Simulation summary

amorphous Al2O3 with 7.2 OH/nm², MoOCl4 adsorbed on a full inhibitor layer of acetic acid (bound by AcOH + OH* → C2H3O2* + H2O; 5.4 per nm²), supercell area 1.11 nm², p_gas = 10 Pa by transition-state theory on rev-vdW-DF2//r²SCAN+rVV10 (remark: not checked against measurements; one patch of a glass that a learned potential made; the reference layer relaxed to a lower form; the slab has a lower form; with estimated vibrations) → log10 of the equilibrium fractional coverage by the intact molecule, ignoring reactions (400 °C) -8.6
bare Mo(110) surface, MoCl5 adsorbed on a full inhibitor layer of aniline (bound by aniline → C6H6N* + ½ H2; 2.6 per nm²), less one molecule per cell,, supercell area 1.54 nm², p_gas = 10 Pa by transition-state theory on optB88-vdW//r²SCAN+rVV10 (remark: not checked against measurements; with estimated vibrations) → log10 of the equilibrium fractional coverage by the intact molecule, ignoring reactions (400 °C) 0.0